DFT results

* a-SiO2 slab with 4.1 surface OH per nm², reaction [C4H12NSi]* + Mo(CO)6 → [C4H12NSi]Mo(CO)5* + CO at a full inhibitor layer of bis(dimethylamino)dimethylsilane (bound by SiMe2(NMe2)2 + H* → SiC4H12N* + C2H7N; 2.1 per nm²), 10 Pa gas pressure, 1.45 nm² cell: transition-state theory on rev-vdW-DF2//r2SCAN+rVV10 (remark: not checked against measurements; one patch of a glass that a learned potential made; the slab has a lower form; with estimated vibrations) log10 of the rate constant of the reaction from the adsorbed state in s⁻¹ (250 °C) -2.6
* gaseous InMe2(OiPr)⁺, doublet, cation of: isopropoxodimethylindium: ωB97X-D3(BJ) zero-point energy 4.565 eV
* a-Ta2O5 slab with 4.7 surface OH per nm², H2O adsorbed on a full inhibitor layer of aniline (bound by aniline + OH* → C6H6N* + H2O; 3.9 per nm²), 10 Pa gas pressure, 1.27 nm² cell: transition-state theory on HSE06-D3(BJ)//r2SCAN+rVV10 (remark: r2SCAN+rVV10 missed its lab check on layers' densities and losses; one patch of a glass that a learned potential made; the slab has a lower form) log10 of the equilibrium fractional coverage by the intact molecule, ignoring reactions (250 °C) -4.9
* amorphous phase of In-Ga-Zn-O with 2:1:1 cation stoichiometry, H atom (of a hydroxyl; nearest O at 1.060 and 1.36 Å; its O has Zn at 1.94 Å (which has 4 O), Zn at 2.10 Å (5 O), In at 2.21 Å (5 O)) at interstitial H (charge -1; as a hydroxyl; nearest metals Zn at 2.1 Å, Zn at 2.3 Å, Ga at 2.3 Å, In at 2.7 Å and In at 3.0 Å): HSE06 on r2SCAN geometries (remark: such values missed their lab check, which had only other elements; a learned potential made the glass; it may ionize in a larger cell; metals trap two of the electrons, and in HSE06 such forms are almost never as stable as charge +1) quadrupole coupling C_Q of ²H 0.095 MHz, field-gradient asymmetry η 0.16
* clean NiAl(110) surface, surface Ni atom (bonded to H, 6 Al and 4 Ni; 0.1 Å below the adsorbate-free surface's top heavy atom; one of 2 alike) beside reacted H2Se (split into Se (on Al and Ni) and 2 × H (on Ni)), 1.08 nm⁻² coverage: RPBE ΔSCF on r2SCAN+rVV10 geometries (remark: its lab check passed, but had no case like this; other products may be lower) core-level Ni 2p3/2 binding energy (from the Fermi level, calibrated to one measured line) 852.72 eV, core-level Ni 2p3/2 binding-energy shift (relative to the substrate's own line) -0.15 eV
* Al(CH3)3 adsorbed on Al-terminated θ-CuAl2(001) precovered with 1.6 dmap per nm², 1.83 nm² cell, dmap: 1-dimethylamino-2-propoxide: optB88-vdW//rev-vdW-DF2 (remark: the same calculation in rev-vdW-DF2 missed its lab check on clean surfaces) adsorption energy (negative if bound) -1.13 eV
* Ru(CH3NC(CH3)NCH2) on the Ru(0001) surface: rev-vdW-DF2 shortest bond from adsorbate Ru to surface Ru 2.32 Å, shortest bond from adsorbate C to surface Ru 2.18 Å, shortest bond from adsorbate H to surface Ru 1.97 Å, shortest bond from adsorbate N to surface Ru 2.05 Å, C-H bond length within the adsorbate 1.17 Å, longest C-N bond length within the adsorbate 1.46 Å
* O_Pd in Pd(100) (site depth 1.9 Å), structural relaxation displaces oxygen from the site: BEEF-vdW on rescaled rev-vdW-DF2 geometries (remark: the same calculation in rev-vdW-DF2 missed its lab check on pure metals; metastable, as the impurity lies over 1 eV lower away from the site) substitution energy (O taken from gaseous H2O minus H2, Pd returned to solid Pd) 3.32 eV, segregation energy (from the like site 3.9 Å deep, negative if this site is favored) 0.03 eV
* an adlayer of NH on Si-terminated NiSi2(111), 1.15 nm² cell: rev-vdW-DF2 work function (0.9 per nm²) 4.59 eV, mean Bader charge per adsorbate (0.9 per nm²) -1.28 e
* amorphous In-Zn oxide (In:Zn = 1:2), O atom (bonded to 1 In and 3 Zn at 1.92 to 2.09 Å), defect-free, quenched sample 1: HSE06 on r2SCAN geometries (remark: such values missed their lab check; a learned potential made the glass) quadrupole coupling C_Q of ¹⁷O 1.36 MHz
* H_i near the SiO2/Si(001) interface in model 2, 7.3 Å into the Si from interface 1, bonded to 2 Si at charge +1, bonded to 1 Si at charge -1, Fermi level at the VBM of Si, against H2 molecules: DFT (r2SCAN) (remark: one site in one model; its depth differs with its charge; not checked against measurements) formation energy (charge -1) 2.20 eV
* a-TiO2 slab with 4.1 surface OH per nm², MoO2Cl2 adsorbed on a full inhibitor layer of aniline (bound by aniline + OH* → C6H6N* + H2O; 2.7 per nm²), less one molecule per cell,, 1.46 nm² supercell: r2SCAN+rVV10 (remark: not checked against measurements; one patch of a glass that a learned potential made) molecular adsorption energy (negative if bound) -1.45 eV
* a free-standing (101) film of 8 cation layers cut from polar orthorhombic (Pca21) Hf0.5Zr0.5O2, polar axis c, Hf and Zr in alternate planes, with 4 H2O taken up on each face per 37 Å² cell: one-shot HSE06 on r2SCAN+rVV10 orbitals and geometries (remark: the same calculation in r2SCAN+rVV10 missed its lab check; includes the effect of the field from its faces' net charge; it may have no barrier to the lower form; only metastable) energy change from the bare film (per H2O taken up, negative if favorable) -1.166 eV
* a-HfO2 on a-SiO2, Hf atom (bonded to 1 H at 1.93 Å and 6 O at 1.96 to 2.42 Å; bonded to the added H; 1.4 Å into the amorphous HfO2 from the interface) at interstitial H (charge -1; 3.0 Å into the amorphous HfO2 from the interface) in a stack: HSE06 ΔSCF (remark: atoms' shifts narrowly missed their lab check; one small model of the interface; the frozen core made Hf's shifts 21% too large in test molecules) core-level Hf 4f binding-energy shift (relative to the same atom without the defect) -0.68 eV
* Cu4Lu3Si4 (Immm, #71), r2SCAN-optimized geometry with lattice parameters a < b < c: LAK + Boltzmann transport with a constant mean free path (remark: the same calculation in r2SCAN missed its lab check; so anisotropic that a polycrystal's value can lie far from the mean) apparent carrier density from the size of the mean Hall coefficient at 295 K 0.908 ×10²² cm⁻³, Hall mobility at 295 K per nm of mean free path 2.44 cm²/(V s)
* monoclinic O2Zr (P21/c, #14), vacancy on the zirconium sublattice (VZr), total spin moment of 1 μB in the -3 charge state and 0 μB in the -4 charge state: DFT (r2SCAN) (remark: one charge is never the lowest (negative U)) mass-weighted displacement ΔQ between the charge states (-3/-4) 2.73 amu^½ Å, largest displacement of an atom between the charge states (-3/-4) 0.28 Å